DFT results

r2SCAN gives Lu12V8C19 (space group R-3m, #166) a magnetization M of 0.00 μB/atom.